Calculated properties

compound & symmetry & system & theory & remark & result \\
\hline
GeAsSe & Pnna & Ni interstitial (Ni$_{\mathrm{i}}$) & G0W0@r2SCAN + r2SCAN+rVV10 relaxation energies & a lower state may be missing; less sure for a partly filled d or f shell; not converged with the cell's size; not checked against measurements & (+/0) defect level above the top of the valence band 1.04 eV \\
InGaZnO$_4$ (R3m) containing 3.1×10²¹ cm⁻³ of Sc_Zn defects (25% of Zn sites) & - & Ga and Zn on separate crystal planes, periodically arranged neutral dopants, cell fixed to the undoped r2SCAN one, spin-orbit interaction omitted & TASK on r2SCAN geometries & not checked against measurements; the valence band edge is ill-defined & doping shift ΔE$_v$ of the lowest-energy component of the split VB edge -1.006 eV; SW of the lowest VBM sublevel 17 %; doping-induced shift of the second-lowest sublevel of the split valence band edge -0.499 eV; spectral weight of the second-lowest sublevel of the split valence band edge 48 %; shift on doping of the third-lowest level into which the valence band edge splits 6.368 eV; spectral weight of the third-lowest level into which the valence band edge splits 10 % \\
elementary step H$_2$* + Cl* → HCl* + H* on Al$_3$Ti(110) with Al termination & - & - & harmonic transition-state theory on r2SCAN+rVV10//rev-vdW-DF2 & the same calculation in rev-vdW-DF2 missed its lab check on barriers; DFT didn't follow the whole path & base-10 logarithm of the per-site forward rate constant in s⁻¹ at 200 °C and unit coverages -3.4; base-10 logarithm of the per-site forward rate constant in s⁻¹ at 300 °C and unit coverages -1.2; base-10 logarithm of the per-site forward rate constant in s⁻¹ at 400 °C and unit coverages 0.4; log10 of the site-normalized backward rate constant in s⁻¹ at unit coverages, 300 °C 10.4 \\
isolated K⁰–I⁰ atom pair & - & lowest state found, φ defined by V(r) = (Z_1Z_2e²/4πε_0r)φ(r) & scalar-relativistic r2SCAN & not checked against measurements & Coulomb screening function at an internuclear distance of 0.6 Å 0.0424; Coulomb screening function at an internuclear distance of 0.7 Å 0.0298; Coulomb screening function at an internuclear distance of 0.8 Å 0.0219; Coulomb screening function at an internuclear distance of 0.9 Å 0.0165; Coulomb screening function at an internuclear distance of 1 Å 0.0127; Coulomb screening function at an internuclear distance of 1.1 Å 0.00977 \\
a-SiO$_2$ with an OH site density of 4.1 sites/nm² & - & reaction O-[C8H11O2Si]* + MoO2Cl2 → O-MoOCl2(O[C8H11O2Si])* at a full inhibitor layer of trimethoxy(phenyl)silane (bound by SiPh(OMe)3 + H* → SiC8H11O2* + CH4O; 2.1 per nm²), less one molecule per cell,, supercell area of 1.45 nm² & HSE06-D3(BJ)//r2SCAN+rVV10 & not checked against measurements; one patch of a glass that a learned potential made; the reference layer relaxed to a lower form; the slab has a lower form & E$_{TS}$ − E(separated reactants) 0.86 eV; surface reaction barrier starting from the adsorbed state 1.96 eV; energy change of reaction from isolated reactants to adsorbed products -0.11 eV \\
O interstitial in amorphous In-Ga-Zn-O (In:Ga:Zn = 1:3:2) & - & site that forms a peroxide in charge state 0, with one O bonded to Ga at 1.96 Å and Zn at 2.13 Å and the other to Ga at 1.94 and 2.19 Å & DD-PBE0 & a learned potential made the glass; not checked against measurements, and a related check on crystals missed; one site in one model & (0/2-) defect level below the bottom of the conduction band 1.53 eV; (0/2-) defect level above the top of the valence band 2.33 eV \\
amorphous In-Ga oxide (In:Ga = 1:5) & - & O atom (bonded to 1 In and 3 Ga at 1.86 to 2.28 Å), defect-free, quenched sample 2 & r2SCAN with semicore states & such values missed their lab check; a learned potential made the glass & electric quadrupole coupling constant C_Q of the O-17 nucleus -3.14 MHz \\
defective WZ Al$_{0.83}$Sc$_{0.17}$N ([V$_{cation}$] = 2.08% of cation sites, [V_N] = 2.08% of N sites, mutually compensating) & - & zero stress, one Al$_{39}$Sc$_8$N$_{47}$ special quasirandom structure (SQS), single-domain & PBEsol & - & stiffness coefficient C11 304 GPa; stiffness coefficient C12 137 GPa; stiffness coefficient C13 111 GPa; stiffness coefficient C33 223 GPa; stiffness coefficient C44 93 GPa \\
amorphous In-Ga-Zn oxide (In:Ga:Zn = 5:1:3) & - & In atom (with a share of the trapped electrons; neighbours O at 2.11, 2.14, 2.16 and 2.16 Å; nearest metal In at 2.80 Å; 5.32 Å from the defect) at interstitial H (charge -1; as a hydroxyl; nearest metals Ga at 2.4 Å, Ga at 2.6 Å, Zn at 2.6 Å, In at 2.7 Å and In at 2.8 Å) & LAK ΔSCF on r2SCAN geometries & not checked against measurements; a learned potential made the glass; it may ionize in a larger cell; metals trap two of the electrons, and in HSE06 such forms are almost never as stable as charge +1; includes a lasting rearrangement of the glass; without the cell's charged background, about 0.2 eV higher per unit of positive charge & ΔE$_B$(In 3d) with respect to the pristine-film In average -0.66 eV \\
adsorbed GaCl on bare Cu(111) & - & associative (non-dissociative) adsorption at 1.14 nm⁻² & r2SCAN+rVV10 & this method missed its lab check & adsorption energy, defined as E(adsorbate/surface) − E(surface) − E(free adsorbate) -1.88 eV \\
germanium & - & Al interstitial (Al$_{\mathrm{i}}$), in the most stable geometry along its diffusion pathway & HSE06 & the same calculation in r2SCAN missed its lab check & principal value of the isotropic elastic dipole tensor, P, for q = +1 and E$_F$ = E$_{VBM}$ (positive = expansive) 9.8 eV \\
F⁻ + C$_2$F$_4$⁺ ion-pair channel of gas-phase C$_2$F$_5$ under electron impact & - & parent molecule: pentafluoroethyl radical & ωB97M-V//ωB97X-D3(BJ) & not checked against measurements & thermochemical onset at 0 K 9.55 eV \\
SiF3I adsorbed on Si-terminated PtSi(011) (axes b < a < c) & - & - & detailed balance with unit sticking on r2SCAN+rVV10//rev-vdW-DF2 & the same calculation in rev-vdW-DF2 missed its lab check on binding energies & desorption rate constant at 200 °C, log10(k/s⁻¹) 12.5; desorption rate constant at 300 °C, log10(k/s⁻¹) 13.1; desorption rate constant at 400 °C, log10(k/s⁻¹) 13.4 \\
electron-induced heterolysis ScH$_2$(NH$_2$) → ScH$_2$⁺ + NH$_2$⁻ in the gas phase & - & - & CCSD(T)//ωB97X-D3(BJ) & not checked against measurements; a ground state's spin is unsure & thermochemical onset at 0 K 10.55 eV \\
the reaction CH3CH(CH2)OH* → CH3C(CH2)OH* + H* on Ni(111) & - & - & harmonic transition-state theory on RPBE//rev-vdW-DF2 & - & log10 of the forward rate constant in s⁻¹ at 200 °C 7.7; log10 of the forward rate constant in s⁻¹ at 300 °C 8.6; log10 of the forward rate constant in s⁻¹ at 400 °C 9.2; log10 of the site-normalized backward rate constant in s⁻¹ at unit coverages, 300 °C 6.2 \\
gas-phase reaction RhCp(CO)2 + H2 → RhH(CO)2 + CpH & - & - & PBE0-D3(BJ) & not checked against measurements; the saddle lies below the separated products; oxidative addition wasn't searched & one-step barrier height in enthalpy at 298 K with respect to the free reactants 134.7 kJ mol⁻¹; entropy change from separated reactants to the transition state of one step (298 K, 1 bar) -111 J/(mol K) \\
amorphous InGaZnO4 & - & O atom (bonded to 2 In, 1 Ga and 1 Zn; 3.76 Å from the defect) at interstitial H (charge +1; as a hydroxyl; nearest metals Zn at 2.3 Å, Zn at 2.3 Å, Zn at 2.6 Å, Zn at 2.6 Å and In at 2.8 Å) & r2SCAN & such values missed their lab check; a learned potential made the glass & electric quadrupole coupling constant C_Q of the O-17 nucleus 2.31 MHz; EFG asymmetry parameter η 0.61 \\
B-tantala & - & Nb atom occupying a Ta lattice site (Nb$_{\mathrm{Ta}}$) & r2SCAN & - & Bader charge on Nb for defect charge state q = 0 2.90 e; Bader charge on Nb for defect charge state q = -1 2.70 e \\
ring opening of adsorbed cyclo[CCCHCHCHCH] to CCHCHCHCHC* on Rh(111) & - & - & RPBE//rev-vdW-DF2 & not checked against measurements & reaction energy for separately adsorbed reactants and products -0.05 eV \\
CH$_2$CHNCH$_2$ on Si-terminated NiSi$_2$(111) & - & - & optB88-vdW//rev-vdW-DF2 & the same calculation in rev-vdW-DF2 missed its lab check on binding energies & G$_{ads}$ (harmonic), 10 Pa, 200 °C -0.53 eV; G$_{ads}$ (harmonic), 10 Pa, 300 °C -0.24 eV; G$_{ads}$ (harmonic), 10 Pa, 400 °C 0.05 eV \\
polar orthorhombic (Pca21) ZrO$_2$ with Ca on 3.12% of the cation sites and compensating vacancies on 1.56% of the O sites & - & (111) growth plane, 0% biaxial strain, disorder represented by a single quasi-random Zr$_{31}$CaO$_{63}$ supercell & r2SCAN+rVV10 & - & effective coordination number of Ca 6.0; average first-shell bond length of Ca 2.301 Å; effective coordination number of Zr 6.7; average first-shell bond length of Zr 2.143 Å; effective coordination number of O 3.4; average first-shell bond length of O 2.145 Å \\
Si$_3$N$_4$ glass & - & reaction Si-N + NH3 → Si-NH2 + H-N of one molecule with one Si-N bond, single typical site: bond length 1.74 Å, Si under attack with 4 N neighbors, departing N with 3 Si neighbors and angles to the bond of 109° and 130° & r2SCAN+rVV10 & a learned potential made the glass; the attacked bond doesn't fully break; a higher saddle may lie on the way & ZPE correction to the TS energy (relative to the gas-phase molecule and the empty glass) 0.06 eV \\
gas-phase dissociation BMe3(AsH3) → BMe2(AsH3) + CH3 & - & - & CCSD(T)//ωB97X-D3(BJ) & not checked against measurements & 0 K bond dissociation energy 3.99 eV \\
the aqueous cleavage of the Si-Ge bond of Si(GeH3)(OH)2-GeH3 (a cluster model of SiGe) by HF with acetic acid & - & 3 further explicit waters, etchant at 1 mol/L, its parts already together, associative path & PBE0-D3(BJ)/SMD//B3LYP-D4 & this method missed its lab check & Gibbs free energy of the product complex relative to the separated reactants at 25 °C -79.5 kJ mol⁻¹ \\